Simulation summary

1. hydroxylated monoclinic HfO2(-111), with 2.3 terminal OH and 2.3 bridging OH per nm², surface Hf atom (bonded to 6 O, and to O of the adsorbate; 1.6 Å below the adsorbate-free surface's top heavy atom; one of 2 alike) beside the adsorbed product of the step O-Ti(OiPr)3* + H2O → O-Ti(OH)(OiPr)2* + iPrOH (earlier: Ti(OiPr)4 binds at O-H and loses OiPr as iPrOH), coverage 0.76 per nm²: PBEsol ΔSCF on r²SCAN+rVV10 geometries (remark: its lab check passed, but had no case like this; its calibration, in a metal, may not carry over; the product may have lower forms; less sure for a transition metal in a compound) Hf 4f7/2 binding energy (referenced to the vacuum level of the adsorbate-free surface, calibrated to one measured line) 21.09 eV
2. α-cristobalite SiO2(101) with 4.9 NH2 per nm², Hf atom (bonded to 4 Cl, and to N and O of the surface) of intact adsorbed HfCl4, coverage 0.61 per nm²: HSE06 ΔSCF on r²SCAN+rVV10 geometries (remark: its lab check passed, but had no case like this; one of several forms of this termination; the surface is metastable, as it has a lower form; its calibration, in a metal, may not carry over; less sure for a transition metal in a compound) Hf 4f7/2 binding energy (referenced to the vacuum level of the adsorbate-free surface, calibrated to one measured line) 21.86 eV
3. (0001) face of beta-Si3N4 bearing 6.0 OH and 6.0 NH species per square nanometre, Hf atom (in C11H24HfN3; bonded to 3 N and 5 C, and to O of the surface) of reacted HfCp(NMe2)3 (turned into C11H24HfN3 (with H from the slab, on O)), adsorption density 0.67 nm⁻²: r²SCAN ΔSCF on r²SCAN+rVV10 geometries (remark: its lab check passed, but had no case like this; the surface is metastable, as it has a lower form; its calibration, in a metal, may not carry over; other products may be lower; less sure for a transition metal in a compound) Hf 4f7/2 binding energy (referenced to the vacuum level of the adsorbate-free surface, calibrated to one measured line) 21.14 eV